Q: What does DFT (PBEsol) give for Mo3Fe3Sn2 (space group R-3m)?
A: The density of electronic states g(E) within roughly 0.2 eV on either side of the Fermi level is 0.812 states/eV per atom, the spin polarization near the Fermi level is 18.91 % and the highest spin moment of any atom is 2.254 μB.